{"compound": "amorphous InGaZnO4", "system": "O atom (bonded to 1 In, 1 Ga and 1 Zn; to 1 In, 1 Ga and 2 Zn without the defect; 3.21 Å from the defect) at an O vacancy holding two H (charge +2; as one H on metal and a hydroxyl; the missing O was bonded to 3 In and 1 Zn; nearest metals In at 1.8 Å, Zn at 2.0 Å, In at 2.4 Å, In at 2.6 Å and Ga at 3.5 Å)", "method": "LAK on r2SCAN geometries", "remark": "such values missed their lab check; a learned potential made the glass; includes a lasting rearrangement of the glass; the sign means little, as η is near 1", "nuclear quadrupole coupling constant C_Q of ¹⁷O [MHz]": 3.78}